Simulation summary

Task: estimate the r2SCAN result for PdF4 in Fdd2, orthorhombic.
Answer: elastic constant C44 23.6 GPa, elastic constant C55 19.0 GPa and elastic constant C66 41.7 GPa

Q: What does r2SCAN give for SrGeO3 in C2/c, monoclinic?
A: The elastic constant C46 is -8.7 GPa.

Q: What does r2SCAN give for Li6O(PO4)Cl in F-43m, cubic?
A: The elastic constant C11 is 108 GPa, the elastic constant C12 is 44.4 GPa and the elastic constant C44 is 27.6 GPa.

Task: estimate the r2SCAN result for YbMgSi in Pnma.
Answer: elastic constant C11 109 GPa, elastic constant C12 29.9 GPa, elastic constant C13 24.7 GPa, elastic constant C22 116 GPa, elastic constant C23 45.2 GPa and elastic constant C33 99.8 GPa

Task: estimate the r2SCAN result for Pd6CuSn in P4/mmm, tetragonal.
Answer: elastic constant C11 202 GPa, elastic constant C12 145 GPa, elastic constant C13 165 GPa, elastic constant C33 190 GPa, elastic constant C44 75.7 GPa and elastic constant C66 47.1 GPa

Task: estimate the r2SCAN+rVV10 result for C12H28N6NiO6 in P-1, triclinic.
Answer: elastic constant C11 36.0 GPa, elastic constant C12 7.6 GPa, elastic constant C13 10.3 GPa, elastic constant C22 26.0 GPa, elastic constant C23 14.2 GPa and elastic constant C33 30.1 GPa

Task: estimate the r2SCAN result for Y2IrSn in P2_1/m, monoclinic.
Answer: elastic constant C44 47.4 GPa, elastic constant C55 34.4 GPa, elastic constant C66 38.9 GPa, elastic constant C15 -10.2 GPa, elastic constant C25 6.2 GPa and elastic constant C35 7.3 GPa

Q: What does r2SCAN give for La2Ni2Ga3Sn in Cmmm?
A: The elastic constant C11 is 168 GPa, the elastic constant C12 is 53.9 GPa, the elastic constant C13 is 46.5 GPa, the elastic constant C22 is 181 GPa, the elastic constant C23 is 61.0 GPa and the elastic constant C33 is 137 GPa.

Task: estimate the r2SCAN result for SrHfO3 in Imma, orthorhombic.
Answer: elastic constant C11 299 GPa, elastic constant C12 71.6 GPa, elastic constant C13 120 GPa, elastic constant C22 311 GPa, elastic constant C23 93.1 GPa and elastic constant C33 333 GPa

Q: What does r2SCAN give for CaAl2F8 in C2/c, monoclinic?
A: The elastic constant C11 is 141 GPa, the elastic constant C12 is 56.3 GPa, the elastic constant C13 is 39.7 GPa, the elastic constant C22 is 99.1 GPa, the elastic constant C23 is 37.8 GPa and the elastic constant C33 is 70.3 GPa.

Task: estimate the r2SCAN result for Ca3Ni4As4 in Immm, orthorhombic.
Answer: elastic constant C44 43.7 GPa, elastic constant C55 43.2 GPa and elastic constant C66 36.3 GPa

Q: What does r2SCAN give for WNi2Pt2 in C2/m?
A: The elastic constant C11 is 421 GPa, the elastic constant C12 is 235 GPa, the elastic constant C13 is 182 GPa, the elastic constant C22 is 370 GPa, the elastic constant C23 is 238 GPa and the elastic constant C33 is 403 GPa.